DFT results

| crystal | space group | case | method | result |
|---|---|---|---|---|
| Ga4N2AsSb | Pmm2 | - | hybrid DFT (HSE06) | N(E) within ~0.2 eV of E$_{F}$ 0.149 states/eV per atom |
| Gd$_{6}$CoTe$_{2}$ (gadolinium cobalt telluride) | No. 189 | under uniaxial strain of -2% in the [0001] direction | DFT (PBEsol) | N(E) within ~0.2 eV of E$_{F}$ 1.186 states/eV per atom; spin polarization near E$_{F}$ -17.72 %; maximum local spin moment 6.927 μB; energy difference ΔE with respect to the unstrained lattice 2.698 meV/atom; uniaxial stress σ (positive in tension) -1.734 GPa |